First-principles data

formula, case, theory, remark, "dissociation energy for release of a free H atom, defect charge q = 0 in both initial and final states [eV]", binding energy (positive if bound) relative to a free H atom (Fermi level at the VBM of monolayer WSe2) [eV], binding energy (positive if bound) relative to a free H atom (Fermi level at mid-gap of monolayer WSe2) [eV], binding energy (positive if bound) relative to a free H atom (Fermi level at the CBM of monolayer WSe2) [eV]
oxygen dangling bond (two hafnium neighbors) with added hydrogen close to the interface of amorphous HfO2 on single-layer WSe2, 1.4 Å into the amorphous HfO2 from interface 2, HISS, one site in one model; a lower structure may be missing; not checked against measurements, 5.48, 4.30, 3.39, 2.48